At the harmonic transition-state theory on RPBE//rev-vdW-DF2 level, the dissociation of adsorbed CH$_2$ into adsorbed CH and H on the Co/Si-terminated CoSi$_2$(110) surface (remark: a much lower path may exist) shows a log10 of the forward rate constant in s⁻¹ (200 °C) of 0.5, a log10 of the forward rate constant in s⁻¹ (300 °C) of 2.7, a log10 of the forward rate constant in s⁻¹ (400 °C) of 4.3 and a log10 of the backward rate constant in s⁻¹ (300 °C, per site at unit coverages) of 6.0.
According to harmonic transition-state theory on rev-vdW-DF2, the surface reaction Si$_2$H$_6$(ads) → 2 SiH$_3$(ads) on Co/Si-terminated CoSi(100) with 3.4 CO per nm² coadsorbed (slab cell with a surface area of 1.17 nm²) (remark: this method missed its lab check on clean surfaces' barriers; it may split as it lands) has a log10 of the forward rate constant in s⁻¹ (200 °C) of 6.3, a log10 of the forward rate constant in s⁻¹ (300 °C) of 7.3 and a log10 of the forward rate constant in s⁻¹ (400 °C) of 8.0.
At the harmonic transition-state theory on RPBE//rev-vdW-DF2 level, the reaction Ir(CH2CHCHCH2)(Cp)* → Ir(CH2CHCCH2)(Cp)* + H* on Ir(111) precovered with 7.4 O per nm² (slab cell with a surface area of 1.61 nm²) (remark: may be too fast, as any rise to the separated fragments isn't counted; the reactant is unbound in this method, so this means little) shows a log10 of the forward rate constant in s⁻¹ (200 °C) of 7.3, a log10 of the forward rate constant in s⁻¹ (300 °C) of 8.5 and a log10 of the forward rate constant in s⁻¹ (400 °C) of 9.3.
At the harmonic transition-state theory on r2SCAN+rVV10//rev-vdW-DF2 level, the reaction HfI4* + SiH3* → HfI3* + SiH3I* on Si-terminated HfSi(210) (axes b < c < a) (remark: the same calculation in rev-vdW-DF2 missed its lab check on barriers) shows a log10 of the forward rate constant in s⁻¹ (200 °C, per site at unit coverages) of 4.8, a log10 of the forward rate constant in s⁻¹ (300 °C, per site at unit coverages) of 6.2, a log10 of the forward rate constant in s⁻¹ (400 °C, per site at unit coverages) of 7.1 and a log10 of the backward rate constant in s⁻¹ (300 °C, per site at unit coverages) of 8.1.
According to harmonic transition-state theory on rev-vdW-DF2, Al(CH$_3$)$_3$Cl* dissociation to Al(CH$_3$)$_2$Cl* + CH$_3$* on Ni$_2$Al$_3$(10$\bar{1}$1)-Al (remark: this method missed its lab check on barriers; no saddle, as the path falls straight to the products) has a log10 of the forward rate constant in s⁻¹ (200 °C) of 9.8, a log10 of the forward rate constant in s⁻¹ (300 °C) of 10.0, a log10 of the forward rate constant in s⁻¹ (400 °C) of 10.1 and a log10 of the backward rate constant in s⁻¹ (300 °C, per site at unit coverages) of 2.9.
According to harmonic transition-state theory on r2SCAN+rVV10//rev-vdW-DF2, the reaction H2* → 2 H* on Si-terminated PtSi(011) (axes b < a < c) precovered with 5.1 CH3 per nm² (slab cell with a surface area of 1.58 nm²) (remark: the same calculation in rev-vdW-DF2 missed its lab check on clean surfaces' barriers) has a log10 of the forward rate constant in s⁻¹ (200 °C) of 3.0, a log10 of the forward rate constant in s⁻¹ (300 °C) of 4.1, a log10 of the forward rate constant in s⁻¹ (400 °C) of 4.9, a log10 of the backward rate constant in s⁻¹ (300 °C, per site at unit coverages) of 7.5 and a log10 of the reaction probability per collision from the gas (300 °C, if the layer doesn't block it) of -7.7.
At the harmonic transition-state theory on r2SCAN+rVV10//rev-vdW-DF2 level, the surface reaction CH$_3$OH_ads → CH$_3$O_ads + H_ads on Rh(211) with 5.6 × 10¹⁴ cm⁻² of preadsorbed Cl (slab cell with a surface area of 1.07 nm²) (remark: the same calculation in rev-vdW-DF2 missed its lab check on clean surfaces' barriers; the slab's lower magnetic state isn't used) shows a log10 of the forward rate constant in s⁻¹ (200 °C) of 4.1, a log10 of the forward rate constant in s⁻¹ (300 °C) of 5.6, a log10 of the forward rate constant in s⁻¹ (400 °C) of 6.6 and a log10 of the backward rate constant in s⁻¹ (300 °C, per site at unit coverages) of 7.9.
According to harmonic transition-state theory on optB88-vdW//rev-vdW-DF2, the reaction Ru(cod)(CO)3* → Ru(CO)3* + cod* on Ru(0001) precovered with 10.1 H per nm² (1.59 nm² cell, cod: 1,5-cyclooctadiene) (remark: the same calculation in rev-vdW-DF2 missed its lab check on clean surfaces' barriers; a bond is so stretched that an adsorbate may be little more than its pieces; a ligand is bound by another atom than usual; the search may have missed a lower arrangement of the layer; only an estimate, as no saddle converged; may be too fast, as any rise to the separated fragments isn't counted) has a log10 of the forward rate constant in s⁻¹ (200 °C) of -12.0, a log10 of the forward rate constant in s⁻¹ (300 °C) of -7.4 and a log10 of the forward rate constant in s⁻¹ (400 °C) of -4.1.
At the harmonic transition-state theory on rev-vdW-DF2 level, NbI$_5$* dissociation into NbI$_4$* and I* on Si-terminated NbSi$_2$(10$\bar{1}$2) with 7.8 preadsorbed Cl atoms per nm² (slab cell with a surface area of 1.53 nm²) (remark: this method missed its lab check on clean surfaces' barriers; the surface itself rearranges; the layer rearranges into a lower form than its reference; an adsorbed state may be short-lived; it may split as it lands; the layer has a lower arrangement that the search missed; counts from the reactant's rearranged layer; the top may be too high, as its layer is in a higher form than the reactant's; no saddle, as the path falls straight to the products; may be too fast, as any rise to the separated fragments isn't counted) shows a log10 of the forward rate constant in s⁻¹ (200 °C) of 11.2, a log10 of the forward rate constant in s⁻¹ (300 °C) of 11.4 and a log10 of the forward rate constant in s⁻¹ (400 °C) of 11.6.
At the harmonic transition-state theory on RPBE//rev-vdW-DF2 level, the reaction Hf(NH2)Cp2Cl2* → Hf(NH2)Cp2Cl* + Cl* on Hf/N-terminated HfN(100) (remark: an adsorbate's ring lies on the surface, and has nearly left its metal) shows a log10 of the forward rate constant in s⁻¹ (200 °C) of 6.6, a log10 of the forward rate constant in s⁻¹ (300 °C) of 7.7 and a log10 of the forward rate constant in s⁻¹ (400 °C) of 8.4.
According to harmonic transition-state theory on rev-vdW-DF2, the reaction MoBr4* + H* → MoBr3* + HBr* on Si-terminated Mo3Si(110) precovered with 14.8 H per nm² (1.35 nm² cell) (remark: this method missed its lab check on clean surfaces' barriers; the layer rearranges into a higher form than its reference, and a lower one may exist; an adsorbed state may be short-lived; the barrier may be too high, as the path starts above the reactants' lowest state; may be too fast, as any rise to the separated fragments isn't counted) has a log10 of the forward rate constant in s⁻¹ (200 °C, per site at unit coverages) of -7.8, a log10 of the forward rate constant in s⁻¹ (300 °C, per site at unit coverages) of -4.1 and a log10 of the forward rate constant in s⁻¹ (400 °C, per site at unit coverages) of -1.5.
According to harmonic transition-state theory on r2SCAN+rVV10//rev-vdW-DF2, *CHCCH$_2$O → *CHCCHO + *H over Co(0001) (remark: the same calculation in rev-vdW-DF2 missed its lab check on barriers) has a log10 of the forward rate constant in s⁻¹ (200 °C) of 3.9, a log10 of the forward rate constant in s⁻¹ (300 °C) of 5.5, a log10 of the forward rate constant in s⁻¹ (400 °C) of 6.7 and a log10 of the backward rate constant in s⁻¹ (300 °C, per site at unit coverages) of 4.7.
At the harmonic transition-state theory on optB88-vdW//rev-vdW-DF2 level, the reaction MoH2(EtCp)2* → MoH(EtCp)2* + H* on Mo(110) precovered with 1.7 (EtCp) per nm² (slab cell with a surface area of 1.75 nm²) (remark: the same calculation in rev-vdW-DF2 missed its lab check on clean surfaces' barriers; an adsorbate's ring lies on the surface, and has nearly left its metal; may be too fast, as any rise to the separated fragments isn't counted) shows a log10 of the forward rate constant in s⁻¹ (200 °C) of 11.2, a log10 of the forward rate constant in s⁻¹ (300 °C) of 11.6 and a log10 of the forward rate constant in s⁻¹ (400 °C) of 11.8.
According to harmonic transition-state theory on optB88-vdW//rev-vdW-DF2, loss of SiH$_3$ from adsorbed Si$_3$H$_8$, giving SiH$_3$SiH$_2$* and SiH$_3$*, on Si-terminated TaSi$_2$(10$\bar{1}$2) already carrying 7.9 CH$_3$O per nm² (slab cell with a surface area of 1.53 nm²) (remark: the same calculation in rev-vdW-DF2 missed its lab check on clean surfaces' barriers; the surface itself rearranges; the layer rearranges into a lower form than its reference; an adsorbed state may be short-lived; it may split as it lands; the layer has a lower arrangement that the search missed; counts from the reactant's rearranged layer; the top may be too high, as its layer is in a higher form than the reactant's; the search may have missed a lower arrangement of the layer; may include a further rebuilding of the surface; getting through the layer probably has a higher barrier; only an estimate, as no saddle converged) has a log10 of the forward rate constant in s⁻¹ (200 °C) of -8.8, a log10 of the forward rate constant in s⁻¹ (300 °C) of -5.6 and a log10 of the forward rate constant in s⁻¹ (400 °C) of -3.3.
According to harmonic transition-state theory on rev-vdW-DF2, the reaction SiI2OH* → SiIOH* + I* on Mo/Si-terminated tetragonal MoSi2(110) (remark: this method missed its lab check on barriers) has a log10 of the forward rate constant in s⁻¹ (200 °C) of 11.4, a log10 of the forward rate constant in s⁻¹ (300 °C) of 11.6, a log10 of the forward rate constant in s⁻¹ (400 °C) of 11.7 and a log10 of the backward rate constant in s⁻¹ (300 °C, per site at unit coverages) of 12.4.
At the harmonic transition-state theory on rev-vdW-DF2 level, *Zn(C$_2$H$_5$)$_2$F → *Zn(C$_2$H$_5$)$_2$ + *F over W(110) (remark: this method missed its lab check on barriers; an adsorbate has partly split; further bonds break past the saddle) shows a log10 of the forward rate constant in s⁻¹ (200 °C) of 12.5, a log10 of the forward rate constant in s⁻¹ (300 °C) of 12.6 and a log10 of the forward rate constant in s⁻¹ (400 °C) of 12.7.
At the harmonic transition-state theory on RPBE//rev-vdW-DF2 level, the reaction Si$_3$H$_8$* → SiH$_3$SiH$_2$SiH$_2$* + H* on Si-terminated tetragonal WSi$_2$(112) precovered with 9.6 CO per nm² (slab cell with a surface area of 1.24 nm²) (remark: the surface itself rearranges; the layer rearranges into a lower form than its reference; the layer has a lower arrangement that the search missed; counts from the reactant's rearranged layer; the top may be too high, as its layer is in a higher form than the reactant's; the search may have missed a lower arrangement of the layer; may include a further rebuilding of the surface; the layer is metastable; only an estimate, as no saddle converged; the reactant is unbound in this method, so this means little) shows a log10 of the forward rate constant in s⁻¹ (200 °C) of -6.1, a log10 of the forward rate constant in s⁻¹ (300 °C) of -3.1 and a log10 of the forward rate constant in s⁻¹ (400 °C) of -1.0.
According to harmonic transition-state theory on r2SCAN+rVV10//rev-vdW-DF2, the elementary step *TiBr$_2$ → *TiBr + *Br on the Si/Ti-terminated (131) facet of TiSi$_2$ (C54 structure, a < b < c) (remark: the same calculation in rev-vdW-DF2 missed its lab check on barriers; the saddle has no imaginary mode on a rigid slab) has a log10 of the forward rate constant in s⁻¹ (200 °C) of 1.6, a log10 of the forward rate constant in s⁻¹ (300 °C) of 3.5, a log10 of the forward rate constant in s⁻¹ (400 °C) of 4.9 and a log10 of the backward rate constant in s⁻¹ (300 °C, per site at unit coverages) of 10.4.
According to harmonic transition-state theory on rev-vdW-DF2, Al(N(CH$_3$)$_2$)3Cl* → Al(N(CH$_3$)$_2$)3* + Cl* on the Al-terminated D0₂₃ ZrAl$_3$(110) surface (remark: this method missed its lab check on barriers) has a log10 of the forward rate constant in s⁻¹ (200 °C) of 6.8, a log10 of the forward rate constant in s⁻¹ (300 °C) of 8.1, a log10 of the forward rate constant in s⁻¹ (400 °C) of 9.0 and a log10 of the backward rate constant in s⁻¹ (300 °C, per site at unit coverages) of 3.0.
At the harmonic transition-state theory on RPBE//rev-vdW-DF2 level, the reaction AlH(CH3)2* + CuI* → AlH(CH3)2I* + Cu* on Al/Cu-terminated θ-CuAl2(101) shows a log10 of the forward rate constant in s⁻¹ (200 °C, per site at unit coverages) of 6.5, a log10 of the forward rate constant in s⁻¹ (300 °C, per site at unit coverages) of 7.5 and a log10 of the forward rate constant in s⁻¹ (400 °C, per site at unit coverages) of 8.3.
According to harmonic transition-state theory on r2SCAN+rVV10//rev-vdW-DF2, the reaction cyclo[CH2CH2CHCHCH]* → CpH* + H* on Al/Ru-terminated RuAl(110) (remark: the same calculation in rev-vdW-DF2 missed its lab check on barriers; the slab's lower magnetic state isn't used) has a log10 of the forward rate constant in s⁻¹ (200 °C) of 12.6, a log10 of the forward rate constant in s⁻¹ (300 °C) of 12.7, a log10 of the forward rate constant in s⁻¹ (400 °C) of 12.7 and a log10 of the backward rate constant in s⁻¹ (300 °C, per site at unit coverages) of 7.3.
At the harmonic transition-state theory on r2SCAN+rVV10//rev-vdW-DF2 level, the reaction Al(Me-amd)Cl* → Al(Me-amd)* + Cl* on Al-terminated NiAl(100) (Me-amd: N,N'-dimethylacetamidinate) (remark: the same calculation in rev-vdW-DF2 missed its lab check on barriers) shows a log10 of the forward rate constant in s⁻¹ (200 °C) of 2.9, a log10 of the forward rate constant in s⁻¹ (300 °C) of 4.6, a log10 of the forward rate constant in s⁻¹ (400 °C) of 5.7 and a log10 of the backward rate constant in s⁻¹ (300 °C, per site at unit coverages) of 4.6.
At the harmonic transition-state theory on r2SCAN+rVV10//rev-vdW-DF2 level, the reaction TiCpCl3* + Si* → TiCpCl2* + SiCl* on Si-terminated TiSi(210) (axes b < c < a) (remark: the same calculation in rev-vdW-DF2 missed its lab check on barriers; the saddle is only one stage's, and another may be higher; DFT didn't follow the whole path) shows a log10 of the forward rate constant in s⁻¹ (200 °C, per site at unit coverages) of 5.4, a log10 of the forward rate constant in s⁻¹ (300 °C, per site at unit coverages) of 6.6, a log10 of the forward rate constant in s⁻¹ (400 °C, per site at unit coverages) of 7.5 and a log10 of the backward rate constant in s⁻¹ (300 °C, per site at unit coverages) of 5.3.
According to harmonic transition-state theory on optB88-vdW//rev-vdW-DF2, the reaction Ni(tmeda)Cl2* → NiCl2* + tmeda* on Ni/Si-terminated NiSi(111) precovered with 7.8 Ni per nm² (1.54 nm² cell, tmeda: tetramethylethylenediamine) (remark: the same calculation in rev-vdW-DF2 missed its lab check on clean surfaces' barriers; an adsorbed state may be short-lived; it may split as it lands; the path may rise further; only an estimate, as no saddle converged; may be too fast, as any rise to the separated fragments isn't counted) has a log10 of the forward rate constant in s⁻¹ (200 °C) of 7.5, a log10 of the forward rate constant in s⁻¹ (300 °C) of 8.3 and a log10 of the forward rate constant in s⁻¹ (400 °C) of 8.8.